[r²SCAN] intermetallic TaNbW14 (Cmmm), neutral W vacancy (V(W)) (site 3 of 6), supercell size: 32 atoms: mean outward displacement of first-shell atoms from the defect site = -0.038 Å, maximum displacement of a host atom from its unrelaxed position = 0.058 Å
[r²SCAN] WMo2Al (P42/mmc), neutral Mo-on-Al antisite, 32-atom cell: mean outward displacement of first-shell atoms from the defect site = 0.015 Å, maximum displacement of a host atom from its unrelaxed position = 0.023 Å
[r²SCAN] lithium titanium oxide LiTi3O6 (R3), neutral Ti vacancy (V(Ti)) (site 2 of 3), supercell size: 40 atoms: mean outward displacement of first-shell atoms from the defect site = 0.177 Å, maximum displacement of a host atom from its unrelaxed position = 0.226 Å
[r²SCAN] intermetallic ScRu3Sn2 (P-3m1), neutral Sc-on-Sn antisite (Sc(Sn)) (site 1 of 3), supercell size: 36 atoms: mean outward displacement of first-shell atoms from the defect site = -0.005 Å, maximum displacement of a host atom from its unrelaxed position = 0.029 Å
[GGA-PBEsol] AgMnBr3 (C2/m), neutral Br vacancy (site 2 of 2), 30-atom cell: mean outward displacement of first-shell atoms from the defect site = 0.064 Å, maximum displacement of a host atom from its unrelaxed position = 0.796 Å
[r²SCAN] Sc4AsSb3 (Cmmm), neutral Sc vacancy (next to 2 As and 4 Sb), 32-atom cell: mean outward displacement of first-shell atoms from the defect site = 0.005 Å, maximum displacement of a host atom from its unrelaxed position = 0.115 Å
[r²SCAN] HfPdSn (P63mc), neutral Pd vacancy, 36-atom cell: mean outward displacement of first-shell atoms from the defect site = -0.112 Å, maximum displacement of a host atom from its unrelaxed position = 0.175 Å
[GGA-PBEsol] GaAl4P4As (R3m), neutral As-on-Ga antisite (As(Ga)), supercell size: 70 atoms: mean outward displacement of first-shell atoms from the defect site = 0.135 Å, maximum displacement of a host atom from its unrelaxed position = 0.142 Å
[GGA-PBEsol] NpAsSe (P4/nmm), neutral As vacancy (V(As)), supercell size: 24 atoms: mean outward displacement of first-shell atoms from the defect site = 0.002 Å, maximum displacement of a host atom from its unrelaxed position = 0.057 Å
[r²SCAN] PdGeTe (P2_13), neutral Pd-on-Te antisite (Pd(Te)), supercell size: 24 atoms: mean outward displacement of first-shell atoms from the defect site = -0.155 Å, maximum displacement of a host atom from its unrelaxed position = 0.779 Å
[r²SCAN] Ta3WMo2N4 (P4mm), neutral Mo vacancy (5-fold site), 40-atom cell: mean outward displacement of first-shell atoms from the defect site = 0.050 Å, maximum displacement of a host atom from its unrelaxed position = 0.092 Å
[r²SCAN] Na3LiI4 (Cmmm), neutral Li vacancy, 32-atom cell: mean outward displacement of first-shell atoms from the defect site = 0.117 Å, maximum displacement of a host atom from its unrelaxed position = 0.120 Å
[r²SCAN] Cd2SSe (R3m), neutral Cd vacancy (V(Cd)) (site 2 of 8), supercell size: 48 atoms: mean outward displacement of first-shell atoms from the defect site = -0.072 Å, maximum displacement of a host atom from its unrelaxed position = 0.262 Å
[r²SCAN] intermetallic Ta5Mo3 (Pmm2), neutral Ta-on-Mo antisite (Ta(Mo)) (next to 4 Mo and 4 Ta), supercell size: 32 atoms: mean outward displacement of first-shell atoms from the defect site = 0.032 Å, maximum displacement of a host atom from its unrelaxed position = 0.033 Å
[r²SCAN] calcium silver nitride Ca2AgN (Cmcm), neutral N vacancy (V(N)), supercell size: 32 atoms: mean outward displacement of first-shell atoms from the defect site = 0.194 Å, maximum displacement of a host atom from its unrelaxed position = 0.456 Å
[GGA-PBEsol] silver telluride Ag3Te (C2/m), neutral Te vacancy (V(Te)), supercell size: 32 atoms: mean outward displacement of first-shell atoms from the defect site = -0.134 Å, maximum displacement of a host atom from its unrelaxed position = 0.190 Å